crystal; symmetry; system; method; remark; result
MgFe2P2O8; P1; -; TASK; -; maximum local spin moment 3.787 μ_B
LiFePb2O6; -; (010) thin film, thickness: approx. 8 Å, indexing: ordered cell, substitution: Hf for outermost Pb; DFT-r2SCAN; -; maximum local spin moment 3.370 μ_B
K4MnBr6; No. 167; -; r2SCAN+rVV10; -; maximum local spin moment 4.616 μ_B
Ba2FeBiO6; Fm-3m; (110) surface, 5.8 Å film; r2SCAN+rVV10; not the ground state; maximum local spin moment 2.184 μ_B
VMoF6; No. 148; -; DFT-r2SCAN; -; maximum local spin moment 1.925 μ_B
fluorite americium dioxide; -; -; vdW-DF-cx+U; -; maximum local spin moment 5.668 μ_B
alpha-K3NiO2; -; point defect Ag_Ni, site fraction 1/4; DFT-r2SCAN; -; maximum local spin moment 0.845 μ_B
Ba2CoN2; No. 12; (010) slab, 5.6-Å-thick slab; HISS; -; maximum local spin moment 2.001 μ_B
Y2MnAuC; No. 123; point defect N_C, site fraction 1/6; DFT-r2SCAN; doubtful: the result may have an error that comes from the set-up or the analysis; maximum local spin moment 3.208 μ_B
KHoS2; No. 166; -; DFT-PBEsol; not the ground state; maximum local spin moment 3.821 μ_B
SrTeO4; C2/c; neutral Sr-on-Te antisite, 24-atom cell; DFT-r2SCAN; doubtful: two programs disagree under PBEsol; maximum local spin moment 0.990 μ_B
tetragonal indium monotelluride; No. 140; point defect Sn_In (4-fold site), site fraction 1/16; r2SCANh; -; maximum local spin moment 0.121 μ_B
LiCeCu2P2; -; (11-20) thin film, roughly 8 Å in thickness, outermost Ce sites occupied by Y; DFT-HSE06; -; maximum local spin moment 0.971 μ_B
La3CuO6; No. 36; -; BEEF-vdW; -; maximum local spin moment 0.782 μ_B
ordered Ga0.5Al0.5P0.125As0.875; No. 146; point defect Ge_Al (site 2 of 2), site fraction 1/8; DFT-r2SCAN; -; maximum local spin moment 0.103 μ_B
Mg2MnI6; No. 162; -; PBEsol+SOC; -; "maximum local spin moment 4.343 μ_B; largest absolute orbital contribution to an atom's magnetic moment 0.026 μ_B"
Li2MgRuO4; No. 10; -; vdW-DF-cx; -; maximum local spin moment 1.381 μ_B
Ba2MgIrO6; No. 225; -; DFT-HSE06; not the ground state; maximum local spin moment 1.607 μ_B
Al7P6As; R3m; neutral P vacancy (site 3 of 6), 56-atom cell; TASK; -; maximum local spin moment 0.088 μ_B
delafossite CuGaO2; R-3m; Zr substituting for Cu, 7.69% Zr; DFT-HSE06; doubtful: differences from other cells or methods may come from unequal k-meshes, smearings or other settings; maximum local spin moment 0.693 μ_B
Ba3Tb2O5Cl2; No. 139; -; DFT-PBEsol; -; maximum local spin moment 5.760 μ_B
MnAlSi; No. 107; (110) slab, 10.6-Å-thick slab; vdW-DF-C09; -; maximum local spin moment 2.018 μ_B
Cr2MnZnF8; No. 12; -; DFT-HSE06; not the ground state; maximum local spin moment 4.421 μ_B
SbTaO4; Pnna; W substituting for Ta, 1 in 8; DFT-r2SCAN; doubtful; maximum local spin moment 0.442 μ_B